Ba₃HfO₅ (barium hafnium oxide) (P4/ncc)
functional: r2SCAN
calculated density: 6.32 g/cm^3
energy above the convex hull of competing phases: 123 meV per atom
atomization energy per atom: 6.12 eV atom⁻¹

Mg6 O30 Rh1 Sb1 Sn10 (Cm)
functional: HSE06
net magnetization: 0.00 μB per atom

SnSe₂ (tin selenide) (P2/m)
functional: r2SCAN+rVV10
modulus of rigidity: 19 GPa
Young's modulus: 50 GPa

In1 Nb8 S1 Se6 Ta8 (P4mm)
functional: r2SCAN+rVV10
volume: 18.4 A^3/atom

Ge1 P1 Pd4 (Pnma)
functional: r2SCAN
theoretical band gap: 0.00 eV

As1 B3 P2 (11-21) surface (P3m1)
functional: r2SCAN
remark: may be polar
surface energy per unit area: 1.77 J/m2

Mg₂Al₂O₅ (magnesium aluminum oxide) (C2/m)
functional: HSE06
net magnetization: 0.00 μB per atom

La₃Ga₂Se₇ (lanthanum gallium selenide) (P3)
functional: r2SCAN+rVV10
E_form: -1.74 eV atom⁻¹

Y₂Hf₅O₁₃ (yttrium hafnium oxide) (P1)
functional: r2SCAN
bulk elastic modulus: 208 GPa

MnP-type PdSn
functional: r2SCAN
net magnetization: 0.00 μB per atom

Ba2 Br2 H5 Na2 Rb1 (I4/mmm)
functional: r2SCAN+U ΔSCF, scaled to measurement
estimated E_abs (Ce³⁺, lowest 4f→5d): 3.24 eV

Ge3 Na3 O14 Si2 Ta1 (010) surface (P1)
functional: r2SCAN
surface energy per unit area: 1.07 J/m2